Ge7S5SeTe in No. 160 | HSE06 (remark: doubtful: it includes the strain energy of another functional's geometry) | energy of formation -0.11 eV per atom
BaRuAs in No. 129 | PBEsol | energy of formation -0.68 eV per atom
Ag2RaSiS4 in No. 121 | PBEsol+SOC | energy of formation -0.89 eV per atom
PbCdS2 in No. 166 | PET-OMat-S (machine-learned potential) | energy of formation -0.52 eV per atom
Ga2AlAsSb2 in No. 44 | r2SCAN | energy of formation -0.32 eV per atom
LaScSb in No. 139 | HSE06 (remark: doubtful: it includes the strain energy of another functional's geometry) | energy of formation -1.04 eV per atom
IrGe2 in No. 58 | PBEsol | energy of formation -0.26 eV per atom
ordered Mg0.25Zn0.75Te in No. 115 | PBEsol | energy of formation -0.49 eV per atom
Na2BF5 in No. 141 | r2SCAN | energy of formation -3.08 eV per atom
CaY2TiO6 in No. 146 | MACE-MPA-0 (machine-learned potential) | energy of formation -3.44 eV per atom
CdAs2O6 in P-31m | PBEsol | energy of formation -1.28 eV per atom
Cu3Ag3O2 in P1 | r2SCAN | energy of formation -0.17 eV per atom